Computed values

Within transition-state theory on r2SCAN+rVV10, tetrakis(dimethylamido)hafnium adsorbed on a full inhibitor layer of trimethoxy(propyl)silane (bound by Si(nPr)(OMe)3 + H* → SiC5H13O2* + CH4O; 2.8 per nm²) on non-crystalline SiO2 with 4.1 surface OH groups per square nanometer (lateral cell area: 1.45 nm²) (remark: not checked against measurements; one patch of a glass that a learned potential made; the slab has a lower form; with estimated vibrations) is found to have a log10 k_des (k_des in s⁻¹) for desorption of the intact molecule at 150 °C of 12.3.
Within DFT-HSE06, an O vacancy holding two H (charge +1; as two H on metals; the missing O was bonded to 1 In and 3 Zn; nearest metals Zn at 1.8 Å, In at 2.0 Å, Zn at 2.1 Å, Zn at 3.0 Å and Zn at 3.1 Å) in a-InGaZnO4 at a low density of 4.75 g/cm³ (remark: not checked against measurements; a learned potential made the glass; the structure isn't a minimum in HSE06) is found to have an energy measured from the midpoint of the two neighbouring charge states' energies (never thermodynamically stable if positive) of 1.96 eV.